Computed values

TaSbO5 (Pm) by GW (G0W0@PBE) => computed smallest direct gap 3.748 eV
PbWSe4 (I41/a) by r²SCAN+rVV10 => computed smallest direct gap 0.838 eV
InAlO3 (R3c) by GW (G0W0@PBE) => computed smallest direct gap 4.159 eV
Zn3Se2S (Imm2) by HSE06@PBE => computed smallest direct gap 2.354 eV